Simulation summary

Calculations on Mg on Al's site next to a vacancy of N in wurtzite AlN (P63mc) (in its lowest form at each charge) with DD-r2SCAN (remark: not checked against measurements) yield a relaxation volume ΔV_rel of the 0 charge state of 2.7 Å3, a dE_f/dε for biaxial strain in the (001) plane, tension positive, q = 0 of -77 meV/%, a dE_f/dε for uniaxial stress ∥ [100] (ε > 0 in tension, q = 0, min. over orientations) of -30 meV/% and a dE_f/dε for uniaxial stress ∥ [100] (ε > 0 in tension, q = 0, max. over orientations) of -23 meV/%.
Calculations on the aqueous oxidation of the Ge-H bond of Ge(SiH3)F2-H (a cluster model of SiGe) by HO2⁻ (3 further explicit waters, etchant at 1 mol/L, multistep oxidation) with ωB97M-V/SMD//B3LYP-D4 (remark: this method missed its lab check; probably too high, as this functional overestimates saddles with a long O-O bond) yield an electronic energy of the second transition state relative to the separated reactants (H-O forms, Ge-H breaks and O-O breaks) of 30.1 kJ/mol.
With r²SCAN, we obtain for the HCP Ru(0001)–FCC Rh(111) contact (the lowest in energy of 3 small samples, listed from the bottom up, strained by up to 0.3%, close-packed rows parallel, with about 25% of the atoms exchanged at random between the two interfacial planes) (remark: this method missed its lab check; the mixing is imposed, and needn't be stable; it has moments that may be an artifact) a work of adhesion (WoA) at the bottom Ru/top Rh interface, incl. demixing energy of 5.09 J m⁻².
Calculations on an O-site vacancy at the (010)-plane 180° domain wall in Pca2₁ orthorhombic HfO2 (with the tetragonal pattern reversed and the polar layers in register, which is locally Pbca, charge +2, defect at (0.25, 0.25, 0.25) of the non-polar parent's cell, 4-fold O site, one defect per 53 Å² of wall, wall moving with oxygen staying in its cation tetrahedron) with LDA on r2SCAN+rVV10 geometries (remark: not checked against measurements) yield an activation energy for motion of an equal area of pristine domain wall of 1.975 eV.
Calculations on the etch step (*O)3Si(OH) + H2O(g) → (*O)2Si(OH)2 + *OH (H2O breaking the Si-O back bond) on amorphous SiO2 with an OH coverage of 4.1 nm⁻² (Si site, starting Si-O bonds (Å): 1.59, 1.61, 1.64, 1.65, cell 1.45 nm²) with transition-state theory on RPBE//r2SCAN+rVV10 (remark: r2SCAN+rVV10 missed its lab check on barriers; a higher saddle may lie on the way; one patch of a glass that a learned potential made; one site of one small amorphous model; the surface is metastable, as it has a lower form) yield a log10 of the rate in s⁻¹ at which a free site reacts over the barrier with the gas at 1 Torr, 25 °C of -21.8, a log10 of the rate in s⁻¹ at which a free site reacts over the barrier with the gas at 1 Torr, 250 °C of -11.7, a log10 of the rate in s⁻¹ at which a free site reacts over the barrier with the gas at 1 Torr, 600 °C of -6.3, a log10(k/s⁻¹) from the adsorbed state at 25 °C of -17.1, a log10(k/s⁻¹) from the adsorbed state at 250 °C of -4.4 and a log10(k/s⁻¹) from the adsorbed state at 600 °C of 2.4.
With r2SCAN on HSE06 geometries, we obtain for the (V_Ga–H_i) defect complex in alpha-GaN (charge +1, spin 3/2, about Cs symmetry, nucleus: Ga with 4 N at 1.93 to 1.94 Å, 1.94 Å from the atom with the most spin, mean of 2 alike, the higher in isotropic coupling's size of 2 such) (remark: a state with opposed spins is lower; the ground state is unsure) a CQ(⁶⁹Ga) of 10.7 MHz and a local spin population from Voronoi analysis of -0.006 electrons.
Calculations on the reaction Co(acac)* → Co(CH3C(O)CHC(CH2)O)* + H* on Si-terminated CoSi2(111) (acac: acetylacetonate) with RPBE//rev-vdW-DF2 (remark: this method puts whole depositions too far uphill) yield a reaction energy with each species adsorbed separately of -0.09 eV.
Calculations on the H_i defect in α-Al2O3 (R-3c, no. 167) (S6 geometry, q = -1) with r²SCAN yield an average H–Al bond length over 2 bonds to the defect H of 1.652 angstrom and a total spin magnetic moment of 0 μ_B.
With r2SCAN+rVV10 on rev-vdW-DF2 geometries, we obtain for an ordered monolayer of the phosphonic acid C4H11O3P (R-PO(OH)2 → RPO3H* + ½ H2, R = butyl) on bare Cu(111) (5.21 molecules per nm², 2 per cell) (remark: not checked against measurements) a monolayer formation energy per molecule from the uncoated substrate and the vapor (negative values favorable) of -1.86 eV and a work function of the surface without the monolayer of 4.95 eV.
Calculations on zinc blende GaN with O on 6.25% of the anion sites and compensating vacancies on 2.08% of the cation sites (stress-free, Ga47N45O3 cell) with PBEsol (remark: not checked against measurements) yield a unit-cell parameter a of 4.496 angstrom.
With PBEsol on HSE06 geometries, we obtain for the Cr_Ga defect in β-Ga2O3 (C2/m, no. 12) (charge +2, spin 1/2, on the Ga site with 4 O at a mean 1.84 Å, about Cs symmetry, nucleus: Cr with 4 O at 1.67 to 1.71 Å, part of the defect and with the most spin) (remark: transition-metal guests' couplings missed their lab check; the orbital term is left out, and may be large) a ⁵³Cr isotropic hyperfine parameter a of 15.6 MHz and a chromium-53 anisotropic hyperfine coupling T (A∥ = a_iso + 2T) of -21.6 MHz.
With LDA on r2SCAN+rVV10 geometries, we obtain for the 180° domain wall on (010) in polar orthorhombic (Pca21) Hf0.929Ti0.071O2 (tetragonal distortion pattern reversed across the wall, polar layers aligned, Pbca-like at the wall, single random configuration of 168 sites) (remark: not checked against measurements) a domain wall energy of -35 mJ/m² and a mean barrier for the wall to move one step, held flat (with oxygen crossing the cation plane) of 247 mJ/m².
With scalar-relativistic PBE0, we obtain for the isolated neutral Kr–Rh diatomic system (lowest state found, impact parameter b = 0, vs. Ecm) (remark: not checked against measurements) a minimum internuclear distance at a collision energy of 1 eV of 2.092 angstrom, a minimum internuclear distance at a collision energy of 3 eV of 1.901 angstrom, a minimum internuclear distance at a collision energy of 10 eV of 1.657 angstrom, a minimum internuclear distance at a collision energy of 30 eV of 1.408 angstrom, a minimum internuclear distance at a collision energy of 100 eV of 1.136 angstrom and a minimum internuclear distance at a collision energy of 300 eV of 0.902 angstrom.
With ωB97M-V/SMD//B3LYP-D4 with no outer waters, we obtain for the WO2(HPO4)(OH)2(H2O)²⁻ ion in water solution (distorted octahedral, singlet, ligand bound by 1 phosphoryl O, protonated at phosphoryl O; ligand, in any protonation state: phosphate) a Wiberg bond order from W to the ligand's phosphoryl O of 0.41, a Wiberg bond index for W–O(oxido) of 1.61, a lowest W–hydroxide bond order (Wiberg) of 0.65, a maximum W–OH Wiberg bond index of 0.71 and a Wiberg bond index for W–O(aqua) of 0.20.
Calculations on the reaction Si-H + NH3 → Si-NH2 + H2 of one molecule with one Si-H bond in amorphous SiC:H with a hydrogen content of 42 at.% (simulation cell Si40C44H60) (3-bond average, typical sites) with PBE0-D3(BJ) on r2SCAN+rVV10 geometries (remark: barely checked against measurements; the glass is a bond-switching model; probably about 0.2 eV too low, to judge by coupled cluster on molecules; at some sites a higher saddle may lie on the way) yield a transition-state energy relative to the gas-phase molecule and pristine glass of 1.92 eV and a reaction barrier measured from the molecule's most stable state beside the bond of 2.07 eV.
With HSE06 ΔSCF on r2SCAN geometries, we obtain for an In atom (with a share of the trapped electrons; neighbours O at 2.16, 2.17 and 2.18 Å; nearest metal Zn at 3.11 Å; 2.23 Å from the defect) at an O vacancy holding one H (charge -1; as H on metal; the missing O was bonded to 2 In and 1 Ga; nearest metals Ga at 1.8 Å, In at 2.2 Å, In at 2.4 Å, Ga at 3.4 Å and Zn at 3.5 Å) in amorphous In-Ga-Zn oxide (In:Ga:Zn = 3:1:2) (remark: not checked against measurements; a learned potential made the glass; it may ionize in a larger cell; metals trap two of the electrons, and in HSE06 such forms are almost never as stable as charge +1; without the cell's charged background, about 0.2 eV higher per unit of positive charge) a ΔEB(In 3d) with respect to the pristine-film In average of -1.41 eV.